First-principles data

With HSE06, we obtain for Cr₄MnS₈Zn (F4̄3m, no. 216) a computed minimum direct band gap of 1.85 eV.